Simulation summary

## COSe (R3m, No. 160), under biaxial strain of +4.5% in the (10-10) plane
HSE06+D3 results
mean electron mass: 1.46 m_e